## a free-standing (001) film of 8 cation layers cut from polar orthorhombic (Pca21) ZrO2, polar axis c, in-plane lattice relaxed, with areas as cut, bare, faces named by its polarization as cut
r2SCAN+rVV10 results
remark: not checked against measurements; the film left that phase as it relaxed, and what it became depends on the search
lower principal in-plane strain from the bulk's lattice (positive if tensile): -3.83 %
higher principal in-plane strain from the bulk's lattice (positive if tensile): 2.34 %
energy gained by relaxing the in-plane lattice: 65.4 meV per cation

## free-standing (001) slab of antipolar orthorhombic (Pbca) HfO$_2$ with 6 cation layers, planes indexed in a 10.0 Å × 5.2 Å × 5.0 Å cell, no surface passivation, after in-plane cell relaxation, using pre-relaxation areas
r2SCAN+rVV10 results
remark: not checked against measurements
lower principal in-plane strain from the bulk's lattice (positive if tensile): -0.90 %
higher principal in-plane strain from the bulk's lattice (positive if tensile): 0.62 %
energy gained by relaxing the in-plane lattice: 2.6 meV per cation

## a free-standing (010) film of 4 cation layers cut from polar orthorhombic (Pca21) Hf0.5Zr0.5O2, polar axis c, Hf and Zr in alternate planes, in-plane lattice relaxed, with areas as cut, bare
r2SCAN+rVV10 results
remark: not checked against measurements
lower principal in-plane strain from the bulk's lattice (positive if tensile): -0.99 %
higher principal in-plane strain from the bulk's lattice (positive if tensile): 1.91 %
energy gained by relaxing the in-plane lattice: 11.7 meV per cation